crystal; symmetry; system; functional; result
ZnAl4As4Se; R3m; -; HSE06; "lattice parameter a 4.021 Å; unit-cell parameter c 49.25 Å; density 3.988 g/cm3; average nearest-neighbor distance ⟨d_NN⟩ 2.441 Å; minimum interatomic distance 2.416 Å"
TlHF2; I4/mcm; (100) surface, 11.7 Å film; HSE06; theoretical bandgap 4.93 eV